Formula; Space group; Case; Functional; Remark; Result; measured
Al3GaSb4; P-43m; -; PET-OMAD-S (machine-learned potential); -; volume 29.0 Å^3/atom; -
IrPd2NiSi2; P3m1; (11-20) surface, 7.9 Å film; DFT-PBEsol; -; E_surf 1.96 J m⁻²; -
geikielite (magnesium titanate); -; (0001) facet, film 18.5 angstroms in thickness; DFT (LDA); -; calculated lowest direct bandgap 3.534 eV; bulk MgTiO3 (geikielite, R-3): band gap 3.7 eV
Mg3FeF8; Cmmm; neutral vacancy on the F sublattice (V(F)) (site 3 of 3), 24-site supercell; DFT-PBEsol; -; "average outward relaxation of the first-neighbor shell around the defect -0.047 angstrom; maximum atomic displacement in the host lattice 0.289 angstrom"; -
Pt2NiPdSi4; Pm; -; AM05; doubtful: it includes the strain energy of another functional's geometry; ΔH_mix relative to PtNiSi2 (Pm) and PtPdSi2 (Pm) 2.655 meV per atom; -
Ga2Al2Sb3As; Fmm2; -; DFT-PBE; -; volume 28.3 Å^3/atom; -
TiTaRuCo; P4mm; -; PET-OMat-S (machine-learned potential); -; "GH 74.47 GPa; Hill-averaged Young's modulus 198.8 GPa; elastic tensor component C11 300.3 GPa; elastic tensor component C12 132.8 GPa; elastic tensor component C13 165.2 GPa; elastic tensor component C33 282.4 GPa"; -
AgNO2 (silver nitrite); Imm2; freestanding sheet, number of layers: 5; DFT (LDA); -; electron affinity χ 5.97 eV; -
NiAs-type chromium monotelluride (11-20) surface; P63/mmc; film 6.0 angstroms in thickness; DFT-PBEsol; -; calculated band-gap energy 0.00 eV; bulk CrTe (B8_1 (NiAs type), P63/mmc): band gap 0 eV (metallic, no gap)
RbTlSnF6 (11-20) surface; P3m1; film 12.4 angstroms in thickness; DFT-PBE; -; E_surf 0.18 J m⁻²; -
VSnSe4; C2/m; freestanding sheet, 1-layer; DFT (LDA); -; total magnetic moment per atom 0.14 μB/atom; -
GaAl2H9; P-3m1; -; AM05; -; density of states within about 0.4 eV of the Fermi energy 0.052 states/eV per atom; -